Computed values

[r2SCAN+rVV10] CrCl2 (P42/mnm): largest atomic magnetic moment = 3.39 μB, saturation magnetization = 0.00 T, energy of the lowest non-ferromagnetic order relative to the ferromagnetic state = -6 meV per magnetic atom [experiment: CrCl2 (distorted rutile, Pnnm): ordered moment 3.86 μB (for Cr)]
[hybrid DFT (HSE06)] GeNCl (Pca21): calculated smallest direct band-gap energy E_g,dir = 4.85 eV
[DFT (r2SCAN)] Ga3Al2SiSb4 (P1): ΔH_f = -0.07 eV/atom
[HSE06+D3] B3N3H2 (Pm): calculated smallest direct band-gap energy E_g,dir = 5.29 eV, density ρ = 1.78 g/cm³
[DFT (r2SCAN)] TaTc2As (Fm-3m): ΔH_f = -0.24 eV/atom
[DFT (PBE)] LaIr2Ga2 (I4/mmm): magnetization M = 0.00 μB/atom
[DFT (r2SCAN)] Sr2ZnP2 (Pmmn): electron DOS mass = 0.54 m_0, m*_e along the lightest axis = 0.15 m_0, maximum directional electron effective mass = 0.83 m_0, energy separation to the next conduction band at the CBM = 0.72 eV, valence-band DOS effective mass = 0.70 m_0, effective hole mass m_h* along the direction of smallest mass = 0.15 m_0
[DFT (r2SCAN)] SrPtCd (Pnma): density ρ = 9.01 g/cm³, E_compound − E_competing phases = -32 meV atom⁻¹, D(E_F) = 0.33 per eV per atom